With PET-OMAD-S (machine-learned potential), we obtain for Cd3HgZn2Te6 (Cm) a wavenumber of the lowest-lying optical phonon at the Brillouin zone centre (negative if imaginary) of 21.13 cm^-1.

Calculations on elpasolite (K<sub>2</sub>NaAlF<sub>6</sub>) (ε<sub>biax</sub> = +1.5% in the (111) plane) with DFT-PBE yield a wavenumber of the lowest-lying optical phonon at the Brillouin zone centre (negative if imaginary) of 34.08 cm^-1, an ε<sub>∞</sub> (isotropic average) of 1.955, an orientationally averaged refractive index in the long-wavelength limit of 1.398 and a Δn (n<sub>e</sub> − n<sub>o</sub>) of 0.000. Measurements on unstrained K2NaAlF6 (elpasolite, Fm-3m) find a refractive index of 1.376 (at 589 nm).

With PET-MAD-S 1.6+D3(BJ) (machine-learned potential), we obtain for TiSnS4 (P-3m1) (+2.4% biaxial strain in the (0001) plane, other dimensions held) a wavenumber of the lowest-lying optical phonon at the Brillouin zone centre (negative if imaginary) of 29.32 cm^-1.

Calculations on YSc2N3 (P-3m1) (-2% uniaxial strain along [0001]) with DFT-PBEsol yield a wavenumber of the lowest-lying optical phonon at the Brillouin zone centre (negative if imaginary) of 161.3 cm^-1.

With MACE-MPA-0 (machine-learned potential), we obtain for 4H-Au a wavenumber of the lowest-lying optical phonon at the Brillouin zone centre (negative if imaginary) of 28.61 cm^-1.

With vdW-DF, we obtain for ordered HgS<sub>0.5</sub>Te<sub>0.5</sub> (P3m1, trigonal) (ε<sub>biax</sub> = +1% in the (0001) plane) a wavenumber of the lowest-lying optical phonon at the Brillouin zone centre (negative if imaginary) of 10.19 cm^-1.

With MACE-MPA-0 (machine-learned potential), we obtain for the manganese cobalt titanium oxide MnCoTi<sub>2</sub>O<sub>6</sub> (R3, rhombohedral) (remark: not the ground state) a wavenumber of the lowest-lying optical phonon at the Brillouin zone centre (negative if imaginary) of 128.9 cm^-1.

Calculations on the calcium palladium arsenide CaPd<sub>2</sub>As<sub>2</sub> (I4/mmm, tetragonal) (+3% biaxial (001) strain at constant perpendicular cell length) with DFT-PBE yield a wavenumber of the lowest-lying optical phonon at the Brillouin zone centre (negative if imaginary) of -28.22 cm^-1.

Calculations on intermetallic ThZn<sub>2</sub> (P6/mmm, hexagonal) with DFT-r2SCAN yield a wavenumber of the lowest-lying optical phonon at the Brillouin zone centre (negative if imaginary) of 111.4 cm^-1.

With DFT (LDA), we obtain for ordered ZnSe<sub>0.25</sub>Te<sub>0.75</sub> (Pmm2, orthorhombic) a wavenumber of the lowest-lying optical phonon at the Brillouin zone centre (negative if imaginary) of 50.50 cm^-1.

Calculations on Sc3GaN4 (Cmmm) with DFT (LDA) yield a wavenumber of the lowest-lying optical phonon at the Brillouin zone centre (negative if imaginary) of 100.7 cm^-1.

With PET-OMat-S (machine-learned potential), we obtain for intermetallic RuNiAl<sub>2</sub> (P4/mmm, tetragonal) (uniaxially strained by -1% along [100]) a wavenumber of the lowest-lying optical phonon at the Brillouin zone centre (negative if imaginary) of 162.3 cm^-1.

With revPBE, we obtain for Sr<sub>2</sub>HfGeO<sub>6</sub> (Fm-3m, cubic) a wavenumber of the lowest-lying optical phonon at the Brillouin zone centre (negative if imaginary) of -77.71 cm^-1.

Calculations on CuAu-I-type GaSb<sub>0.5</sub>As<sub>0.5</sub> (ε<sub>biax</sub> = +1.5% in the (100) plane) with PW91 yield a wavenumber of the lowest-lying optical phonon at the Brillouin zone centre (negative if imaginary) of 60.27 cm^-1.

Calculations on CrMoO6 (P4mm) with MACE-MPA-0 (machine-learned potential) yield a wavenumber of the lowest-lying optical phonon at the Brillouin zone centre (negative if imaginary) of -215.0 cm^-1.

Calculations on HgZn3Se2Te2 (Pmm2) (+1.5% uniaxial strain along [100]) with PET-MAD-S 1.6+D3(BJ) (machine-learned potential) yield a wavenumber of the lowest-lying optical phonon at the Brillouin zone centre (negative if imaginary) of 26.91 cm^-1.

Calculations on the tungsten vanadium oxide WVO<sub>4</sub> (Cmmm, orthorhombic) with MACE-MPA-0 (machine-learned potential) (remark: doubtful: it relaxed to a cell whose proportions differ from the given one's by over 8%) yield a wavenumber of the lowest-lying optical phonon at the Brillouin zone centre (negative if imaginary) of 134.4 cm^-1.

Calculations on BeZnSeTe (P3m1) with MACE-MPA-0 (machine-learned potential) yield a wavenumber of the lowest-lying optical phonon at the Brillouin zone centre (negative if imaginary) of 67.36 cm^-1.

With PET-OMat-S (machine-learned potential), we obtain for AcN (P63mc) (-0.75% biaxial strain in the (0001) plane) a wavenumber of the lowest-lying optical phonon at the Brillouin zone centre (negative if imaginary) of 61.93 cm^-1.

With PET-MAD-S 1.6 (machine-learned potential), we obtain for LaLiOS (P4/nmm) a wavenumber of the lowest-lying optical phonon at the Brillouin zone centre (negative if imaginary) of 86.16 cm^-1.

Calculations on the lanthanum lutetium aluminum oxide LaLuAl<sub>2</sub>O<sub>6</sub> (I-42m, tetragonal) with SevenNet-0+D3(BJ) (machine-learned potential) yield a wavenumber of the lowest-lying optical phonon at the Brillouin zone centre (negative if imaginary) of -134.1 cm^-1.

With PET-OMAD-S+D3(BJ) (machine-learned potential), we obtain for AlB5N5P (P3m1) a wavenumber of the lowest-lying optical phonon at the Brillouin zone centre (negative if imaginary) of -49.21 cm^-1.

Calculations on L12 Co<sub>3</sub>Pt (at p = 20 GPa) with SevenNet-l3i5 (machine-learned potential) yield a wavenumber of the lowest-lying optical phonon at the Brillouin zone centre (negative if imaginary) of 48.45 cm^-1.

With MACE-MPA-0 (machine-learned potential), we obtain for a sheet of MnI2 (on the lattice of MgI2) a wavenumber of the lowest-lying optical phonon at the Brillouin zone centre (negative if imaginary) of 56.15 cm^-1.